DFT results

Task: estimate the MACE-MPA-0 (machine-learned potential) result for RuTiO3 (space group R3c, No. 161) (uniaxial strain ε = +1% along [0001]).
Answer: strain-induced change in total energy 0.492 meV atom⁻¹ and uniaxial tensile stress (negative in compression) 1.456 GPa